Q: What does r2SCAN+U+rVV10 give for VOBr2 (Imm2)?
A: The energy of formation is -1.47 eV/atom.

Q: What does r²SCAN give for tetragonal Sn4AuRb5 (I-4)?
A: The energy of formation is -0.33 eV/atom.

Task: estimate the PBE result for tetragonal CrLaSb2 (P4/nmm).
Answer: energy of formation -0.59 eV/atom

As measured, NiH (Fm-3m) has a formation enthalpy of -4.4 kJ/mol.
Task: estimate the PBEsol result for rock-salt nickel hydride.
Answer: energy of formation -0.14 eV/atom